Simulation summary

Crystal & Case & Functional & Remark & Result \\
\hline
Mg-doped 3C-SiC (F-43m) with 3.12% of the C sites substituted (1.5×10²¹ cm⁻³) & periodic array of neutral dopants, at the undoped r2SCAN lattice, site symmetry 3m, no spin-orbit coupling & TASK on r²SCAN geometries & not checked against measurements; another form is close in energy, and other methods may prefer it & calculated in-gap impurity band centroid above the valence band edge 1.53 eV; calculated energy of the in-gap impurity band bottom with respect to the valence band edge 1.27 eV; calculated E_top − E_VBM for the impurity band in the gap 1.75 eV; filling fraction of the dopant-induced band in the gap 100 %; fraction of the in-gap impurity band localized on Mg 4 %; fraction of the in-gap impurity band localized on the nearest neighbors of Mg 40 % \\
bulk SiGe (F-43m) in which Se substitutes for 6.25% of the Si (N_Se = 1.5×10²¹ cm⁻³) & ordered alloy, periodic array of neutral dopants, at the undoped r2SCAN lattice, site symmetry -43m, no spin-orbit coupling & LAK on r²SCAN geometries & not checked against measurements; its carriers are neither clearly free nor bound & calculated in-gap impurity band centroid above the valence band edge 1.06 eV; calculated energy of the in-gap impurity band bottom with respect to the valence band edge 0.56 eV; calculated E_top − E_VBM for the impurity band in the gap 1.25 eV; filling fraction of the dopant-induced band in the gap 99 %; fraction of the in-gap impurity band localized on Se 13 %; fraction of the in-gap impurity band localized on the nearest neighbors of Se 45 % \\
sulfur-doped In2O3 (Ia-3) containing 4.8×10²⁰ cm⁻³ of substitutional S_O (1.04% of that sublattice) & periodic array of neutral dopants, at the undoped r2SCAN lattice, no spin-orbit coupling & DFT (r2SCAN) & not checked against measurements & calculated in-gap impurity band centroid above the valence band edge 0.31 eV; calculated energy of the in-gap impurity band bottom with respect to the valence band edge 0.21 eV; calculated E_top − E_VBM for the impurity band in the gap 0.41 eV; filling fraction of the dopant-induced band in the gap 100 %; fraction of the in-gap impurity band localized on S 23 %; fraction of the in-gap impurity band localized on the nearest neighbors of S 7 % \\
ZnO (space group P6_3mc) doped with 5.9×10²⁰ cm⁻³ of Ta replacing 1.39% of the Zn atoms & periodic array of neutral dopants, at the undoped r2SCAN lattice, site symmetry 3m, no spin-orbit coupling & LAK on r²SCAN geometries & not checked against measurements; another form is close in energy, and other methods may prefer it & calculated in-gap impurity band centroid above the valence band edge 1.28 eV; calculated energy of the in-gap impurity band bottom with respect to the valence band edge 1.02 eV; calculated E_top − E_VBM for the impurity band in the gap 1.34 eV; filling fraction of the dopant-induced band in the gap 100 %; fraction of the in-gap impurity band localized on Ta 2 %; fraction of the in-gap impurity band localized on the nearest neighbors of Ta 1 % \\
2H-MoSe2 (P63/mmc) with Zr on 4.17% of the Mo sites (6.7×10²⁰ cm⁻³) & bulk layered crystal, periodic array of neutral dopants, at the undoped r2SCAN+rVV10 lattice, no spin-orbit coupling & HSE06 on r²SCAN+rVV10 geometries & not checked against measurements; its carriers are neither clearly free nor bound; the valence band edge is ill-defined & calculated in-gap impurity band centroid above the valence band edge 0.10 eV; calculated energy of the in-gap impurity band bottom with respect to the valence band edge 0.05 eV; calculated E_top − E_VBM for the impurity band in the gap 0.23 eV; filling fraction of the dopant-induced band in the gap 5 %; fraction of the in-gap impurity band localized on Zr 10 %; fraction of the in-gap impurity band localized on the nearest neighbors of Zr 11 % \\
heavily doped InGaZnO4 (R3m) in which 3.1×10²¹ antimony atoms per cm³ replace 25% of the zinc atoms & crystal with Ga and Zn in separate layers, periodic array of neutral dopants, at the undoped r2SCAN lattice, site symmetry 1, no spin-orbit coupling & TASK on r²SCAN geometries & not checked against measurements; the host is distorted throughout the cell; another form is close in energy, and other methods may prefer it; its carriers are neither clearly free nor bound; the valence band edge is ill-defined & calculated in-gap impurity band centroid above the valence band edge 0.91 eV; calculated energy of the in-gap impurity band bottom with respect to the valence band edge 0.44 eV; calculated E_top − E_VBM for the impurity band in the gap 1.10 eV; filling fraction of the dopant-induced band in the gap 100 %; fraction of the in-gap impurity band localized on Sb 28 %; fraction of the in-gap impurity band localized on the nearest neighbors of Sb 56 % \\